Calculated properties

tetragonal Ir2CuZn5 (I4/mmm), in the Ni2CuZn5 lattice | r2SCAN+rVV10 | DOS within ~0.2 eV of EF: 0.357 states/eV per atom